Computed values

α-cristobalite SiO₂(101) with a single-silanol density of 4.9 nm⁻², loss peak (mostly the O-H stretch of hydrogen-bonded OH bonded to Si; the lower in wavenumber of 2 such) in the infrared difference spectrum (after less before, reacting groups only, field normal to the surface, 20 cm-1 line width) of the step Hf-O-H* + HfCl4 → Hf-O-HfCl3* + HCl (earlier: HfCl4 binds at O-H and loses Cl as HCl, then H2O replaces the grafted group's Cl with OH, releasing HCl (three times)), A_cell = 1.6 nm² / r²SCAN+rVV10 (remark: not checked against measurements; the product may have lower forms) / lost infrared intensity, normalised to one cell and quoted for a single line of matching height 71 km/mol